Calculated properties

- the aqueous cleavage of the Si-Ge bond of SiH2(GeH3)-GeH3 (a cluster model of SiGe) by H2F3⁻, 3 further explicit waters, etchant at 1 mol/L, associative path: PBE0-D3(BJ)/SMD//B3LYP-D4 (remark: this method missed its lab check; the change with temperature is unreliable; ωB97M-V's barriers for Ge and SiGe are far above those from measured etch rates) log10 k (Eyring, per bond, k in s⁻¹, 80 °C, 1 M etchant) -3.0
- Cl substituting for Si at the (131) twin boundary in C54 TiSi2, 1.37 solute atoms per nm², with a the shortest axis and c the longest: r²SCAN nearest-neighbor Cl-Ti distance (shortest) 2.44 Å, nearest-neighbor Cl-Si distance (shortest) 2.75 Å, chlorine solute charge by Bader partitioning -0.78 e, normal expansion relative to the clean grain boundary 0.10 Å
- gas-phase dissociative electron attachment e⁻ + C6H5I → C6H4I⁻ (SMILES Ic1[c]cccc1) + H, parent molecule: iodobenzene: r2SCAN-D4//ωB97X-D3(BJ) (remark: not checked against measurements) thermochemical threshold at 0 K 2.89 eV
- layered hexagonal (held flat) Al0.67Sc0.33N with Lu on 8.33% of the cation sites, stress-free, one quasi-random Al28Sc16Lu4N48 cell: GGA-PBEsol (remark: not checked against measurements) energy relative to the wurtzite phase 41.1 meV per formula unit
- model 2 of the a-SiO2/a-InGaZnO4 interface with a nearby O vacancy and added S, z = 1.3 Å into amorphous InGaZnO4, with z = 0 at interface 2: r²SCAN (remark: one site in one model; a metastable level in HSE06; the glass itself may hold the carrier; includes a wider rearrangement of the stack; an unsure charge correction; its depth differs with its charge; the same calculation in HSE06 missed its lab check) defect level (+4/+3) above E_V of a-InGaZnO4 1.49 eV
- SiO2(101) surface in the α-cristobalite phase with a silanol number of 4.9 OH/nm² (single silanols), etch step (*O)2TiF2 + HF(g) → (*O)TiF3 + *OH (HF breaking the Ti-O back bond; once the site has reacted with 1 HF; Ti in place of the reacting Si atom; the site also has a dative bond to *OH), A_cell = 1.63 nm²: r2SCAN+rVV10 (remark: charges from the smooth valence density) overall Bader (AIM) charge on the atoms of gas-phase origin with the products adsorbed on the surface 0.08 e
- gas-phase dissociation isoprene → CH2CHC(CH2)2 + H, parent molecule: 2-methyl-1,3-butadiene: PBE0-D3(BJ)//ωB97X-D3(BJ) (remark: not checked against measurements) bond cleavage energy at 0 K 3.67 eV
- the second transition state in the aqueous cleavage of the Si-O bond of SiH-O at a corner of the cage Si4O6, whose other corners bear H (a cluster model of hydrogen silsesquioxane) by water (helped by H3PO4), 3 further explicit waters, etchant at 1 mol/L, associative path; at this point: Si-O forms: B3LYP-D4/C-PCM Si-O bond distance (bond to the leaving group) 1.716 Å, magnitude of the imaginary frequency ν‡ 60 cm⁻¹, bond-forming Si–O distance 2.926 Å, entering group–reaction centre–leaving group angle 174 degrees
- clean Ru(0001), Br atom (in BrSi; bonded to Si) of reacted SiBr4 (split into BrSi (on Ru) and 3 × Br (on Ru)), θ = 0.99 nm⁻²: RPBE ΔSCF on r2SCAN+rVV10 geometries (remark: not checked against measurements; other products may be lower) ΔE_B(Br 3d5/2) relative to Si-bonded Br in SiBr4 gas with the surface's pre-adsorption work function added -2.40 eV
- surface decomposition of Mo(CH2CHCH2)* to Mo* + CH2CHCH2* over Mo(111): optB88-vdW//rev-vdW-DF2 (remark: the same calculation in rev-vdW-DF2 missed its lab check) transition-state energy relative to the adsorbed reactant 0.56 eV
- rutile TiO2 [P42/mnm], P on O's site, with the pure elements as reservoirs: HSE (remark: an unsure finite-size correction; not checked against measurements) formation energy with the Fermi level at midgap -4.00 eV, defect charge state q (E_F at midgap) 7 e, defect formation energy of the +7 charge state for E_F at the valence band edge -15.93 eV
- amorphous Si3N4 with surface densities of 4.3 NH2 and 4.3 NH per nm², reaction [C5H9O2]* + MoCl5 → Cl* + [C5H9O2]MoCl4 at a full inhibitor layer of pivalic acid (bound by tBuCOOH + NH2* → C5H9O2* + NH3; 3.4 per nm²), 1.16 nm² slab cell, gas phase at 10 Pa: transition-state theory on HSE06-D3(BJ)//r2SCAN+rVV10 (remark: not checked against measurements; from a constrained structure, not a true saddle; its edge-sharing tetrahedra may be unusually reactive; its electronic state is in doubt; one patch of a glass that a learned potential made; the slab has a lower form; with estimated vibrations) Arrhenius activation energy at 400 °C, relative to the adsorbed state 5.54 eV, decadic logarithm of the rate coefficient in s⁻¹ for reaction out of the adsorbed state at 400 °C -30.8
- t-Hf0.5Zr0.5O2 (110) slab in vacuum (P42/nmc, 6 cation layers), indexed on a 3.6 × 3.6 × 5.2 Å cell, Hf and Zr in alternate planes, 1×2 cell, bare, held to its symmetry: one-shot HSE06 on r2SCAN+rVV10 orbitals and geometries (remark: this method missed its lab check; keeps its phase only while its symmetry is held; the k-mesh can miss a band edge) ionisation potential from the bulk valence band maximum averaged over the two faces 9.21 eV
- Al,Ti-codoped polar orthorhombic (Pca2_1) HfO2 with Al on 12.5% and Ti on 6.25% of the cation sites and compensating vacancies on 3.12% of the O sites, fully relaxed, single Hf26Al4Ti2O62 SQS: r2SCAN+rVV10 (remark: the polar phase is strongly distorted) Z*(Al), mean 3.34 e, Z*(Hf), mean 5.13 e, Z*(Ti), mean 5.10 e, Z*(O), mean -2.53 e
- cyclo[CH2CH2CH2CH2CH2CH]* on Al-terminated RuAl(100): optB88-vdW//rev-vdW-DF2 (remark: the same calculation in rev-vdW-DF2 missed its lab check) formation energy w.r.t. CH4(g) + H2(g) 3.58 eV
- gas-phase reaction TaF4(NEtMe) → TaF3(NEtMe) + F: ωB97M-V//PBE0-D3(BJ) BDE at 298 K 582.1 kJ/mol, G(products) − G(reactants) at 298 K and 1 bar 542 kJ/mol, G(products) − G(reactants) at 500 K and 1 bar 514 kJ/mol, G(products) − G(reactants) at 700 K and 1 bar 485 kJ/mol
- interstitial C in the subsurface of Al/Rh-terminated RhAl(110), energetically most favourable site 2.15–4.3 Å into the slab, at 1.3 C atoms per square nanometre: RPBE on rescaled rev-vdW-DF2 geometries (remark: the same calculation in rev-vdW-DF2 missed its lab check on pure metals) absorption energy (μ_C = E(CH4) − 2 E(H2), gas-phase references, exothermic negative) 5.11 eV, E − E(C on surface) 1.81 eV
- gas-phase reaction cyclo[C(O)CH2CHCHCHCHCHCH] → cyclo[C(O)CHCHCHCHCHCHCH] + H: ωB97M-V//PBE0-D3(BJ) (remark: a species has a lower, rearranged form) enthalpy change for the reaction at 298 K 368.4 kJ/mol
- gas-phase dissociative ionization e⁻ + Mg(NMe2)(OH) → Mg(NMe2) + OH⁺ + 2 e⁻: r2SCAN-D4//ωB97X-D3(BJ) (remark: not checked against measurements) thermochemical threshold at 0 K 17.44 eV
- O out-diffusion at the Al/Sc-terminated Al3Sc(111) surface, 1.1 × 10¹⁴ O atoms/cm², migration from the most favorable site 2.15–4.3 Å deep to the most favorable one no deeper than 2.15 Å: RPBE on rescaled rev-vdW-DF2 geometries (remark: not checked against measurements) overall activation barrier E_a (not ZPE-corrected) 0.17 eV
- bare Cu(111), surface Cu atom (bonded to 9 Cu, and to N of the adsorbate; 0.1 Å above the adsorbate-free surface's top heavy atom; one of 2 alike) beside intact adsorbed ethylenediamine, coverage 1.14 per nm²: RPBE ΔSCF on r2SCAN+rVV10 geometries (remark: its lab check passed, but had no case like this) Cu 2p3/2 binding energy (referenced to the Fermi level, calibrated to one measured line) 932.54 eV, ΔBE(Cu 2p3/2) vs. the substrate peak -0.27 eV
- orthorhombic Sc3NiC4 [#71], r2SCAN-relaxed structure, a < b < c: r2SCAN + Boltzmann transport with a constant mean free path (remark: not checked against measurements) orbital MR (B ⊥ I, Bλ = 100 T nm, three-axis average) 1.4 %, orbital MR (B ⊥ I, Bλ = 1000 T nm, three-axis average) 55 %, orbital Δρ_∥/ρ_0 averaged over three axes at Bℓ = 100 T·nm 0.28 %, orbital Δρ_∥/ρ_0 averaged over three axes at Bℓ = 1000 T·nm 6.5 %
- In-Ga-Zn oxide (amorphous, 10:1:1 metal atomic ratio), In atom (bonded to 4 O; 3.08 Å from the defect) at an O vacancy holding one H (charge +1; as H on metal; the missing O was bonded to 3 In; nearest metals In at 2.0 Å, In at 2.3 Å, In at 2.4 Å, In at 3.1 Å and In at 3.6 Å): r²SCAN (remark: such values missed their lab check, which had only other elements; a learned potential made the glass) quadrupole coupling constant C_Q of ¹¹⁵In 166 MHz, electric-field-gradient (EFG) asymmetry η 0.53
- Gd/Nb co-substituted Pca2₁ ZrO2 (Gd on 12.5% of cation sites, Nb on 12.5% of cation sites), fully relaxed, single Zr24Gd4Nb4O64 SQS: GGA-PBEsol (remark: not checked against measurements; uncertain, as one strain is very soft) Hill bulk modulus, B_H 181 GPa, isotropic aggregate shear modulus, (G_V + G_R)/2 92 GPa
- 2H Cu3Al martensite, relaxed using the r2SCAN functional, a the shortest axis and b the longest: PBEsol + Boltzmann transport with a constant mean free path (remark: the same calculation in r2SCAN missed its lab check) ordinary Hall coefficient R_0 at 295 K in a weak field parallel to a (negative for electron-like carriers) 0.576 ×10⁻¹⁰ m³/C, ordinary R_H at 295 K (H ∥ b, low-field limit, negative if electron-like) 0.453 ×10⁻¹⁰ m³/C, ordinary part of the weak-field Hall coefficient at 295 K for H//c (R_H < 0 if electron-like) 0.416 ×10⁻¹⁰ m³/C, orientationally averaged weak-field ordinary Hall coefficient at 295 K 0.482 ×10⁻¹⁰ m³/C
- orthorhombic rhodium monosilicide [#62], vacancy-mediated Si self-diffusion jump, jump vector (-0.37, -0.5, 0.11) in fractional coordinates, jump length 2.66 Å: r2SCAN + a wind-force scattering model (remark: this method missed its lab check; may be far off, as the crystal has few carriers; its sign is often wrong in transition metals) electromigration wind-force coefficient K, Z*_wind × ρ, with j parallel to the jump vector (negative = force in the direction of electron flow) -237 μΩ-cm, electron-wind coefficient K = Z*_wind ρ for current along a (negative for a push along the electron flow) -457 μΩ-cm, electron-wind coefficient K = Z*_wind ρ for current along b (negative for a push along the electron flow) 160 μΩ-cm
- In–P bond cleavage in In(OH)2(H2O)-PH2 (a cluster model of InP) by HF in aqueous solution, plus 3 explicit H2O, etchant conc. 1 M, route beginning with attachment of the incoming group to the metal: r2SCAN-D4/SMD//B3LYP-D4 (remark: this method missed its lab check; the metal has fewer neighbors than in many solids, so may react far more easily than its film; the metal may hold too few waters; ωB97M-V's barriers on metals are below measured ones) Gibbs free energy barrier at 25 °C (largest rise from the reactants or any preceding minimum, including off-path minima) 72.8 kJ/mol, log10 k (Eyring, per bond, k in s⁻¹, 25 °C, 1 M etchant) 0.0
- orthorhombic Y3Tl5 [#63], r2SCAN cell and atomic positions, with c > a > b: r2SCAN+SOC ⟨v_F⟩ 4.07 ×10⁵ m/s
- bare Si(001) slab with the (2×1) reconstruction, band of the Si-H stretch of SiH2 bonded to Ge and Si (one mode per cell) at the reacting site after the step Si2H6(g) → Si2H5* + H* (at the two atoms of one dimer (bare Si and bare Ge)), 2.4 nm² per periodic cell: rev-vdW-DF2 (remark: not checked against measurements; the product may have lower forms) out-of-plane IR intensity per cell 7.3 km/mol
- tetragonal P42/nmc ZrO2 with Al and V substituting 9.38% and 9.38% of the cations, respectively, fully relaxed, single Zr26Al3V3O64 SQS: r2SCAN+rVV10 (remark: the tetragonal cell is distorted, and is tetragonal only on average; the cell is held, and may deform if free) Z*(Al), mean 3.32 e, Z*(Zr), mean 5.42 e, Z*(V), mean 5.39 e, Z*(O), mean -2.61 e
- one N atom replacing one O atom in a-InGaZnO4 at a reduced density of 5.53 g/cm³, O site with Ga–O = 1.83 Å, Zn–O = 1.98, 2.49 Å and In–O = 2.16 Å before defect formation: HSE (remark: a learned potential made the glass; not checked against measurements, and a related check on crystals missed; a single hole may be bound too weakly; one site in one model) transition level ε(+/0) measured down from the CBM 1.47 eV, transition level ε(0/-) measured down from the CBM 0.73 eV, transition level ε(+/0) measured from the VBM 1.09 eV, transition level ε(0/-) measured from the VBM 1.83 eV
- amorphous In-Ga-O with In:Ga = 1:1, O atom (bonded to 4 In at 2.12 to 2.35 Å), defect-free, melt-quenched sample 1: r2SCAN with semicore states (remark: such values missed their lab check; a learned potential made the glass; the sign means little, as η is near 1) ¹⁷O C_Q 2.48 MHz